Simulation summary

compound & functional & result \\
\hline
Σ61 (954)[-111] symmetric tilt grain boundary in bcc Mo & r2SCAN meta-GGA & shortest molybdenum-molybdenum distance 2.49 Å \\
the (211) twin boundary in C11b MoSi2 & r2SCAN meta-GGA & shortest molybdenum-molybdenum distance 3.13 Å; min. Mo-Si interatomic distance, d$_{min}$ 2.45 Å; shortest silicon-silicon distance 2.41 Å \\
the (30-34) twin boundary in WC-type MoP & r2SCAN meta-GGA & shortest molybdenum-molybdenum distance 2.83 Å; min. Mo-P interatomic distance, d$_{min}$ 2.37 Å; shortest phosphorus-phosphorus distance 2.33 Å \\